Crystal & Symmetry & System & Theory & Onset of the high-absorption region (α ≥ 10/μm) [eV] & Reflectance (589 nm) [%] & Optical constant n at 589 nm & k at 589 nm & Optical constant n at 193 nm & k at 193 nm \\
\hline
Zn4Cd2Mg6Te3S9 & No. 6 & - & GGA-PBEsol & 3.016 & 21.12 & 2.695 & 0.117 & 2.192 & 2.033 \\
Sr3PbTi2O9 & P-3m1 & on the lattice of Sr3PbSn2O9 & HSE & 4.003 & 15.12 & 2.273 & 0.000 & 1.978 & 0.900 \\